With r2SCAN, we obtain for triclinic BeZnSi2SbP3 in P1, no. 1 (remark: doubtful) an average ε∞ of 10.45 and a mean long-wavelength refractive index of 3.232.
With LDA, we obtain for triclinic PSe2S3F in P1, no. 1 (remark: doubtful: it relaxed to a cell whose proportions differ from the given one's by over 8%) a harmonic mean of the directional hole effective masses of 0.567 m₀.
With r2SCAN, we obtain for orthorhombic titanium aluminide in Cmcm, no. 63 a cell volume per atom of 16.3 Å³ per atom.
With PET-OMat-S (machine-learned potential), we obtain for tetragonal Fe3SnAl2 in P4/mmm, no. 123 a frequency of the lowest Γ-point optical mode (negative values denote imaginary frequencies) of 125.8 cm^-1.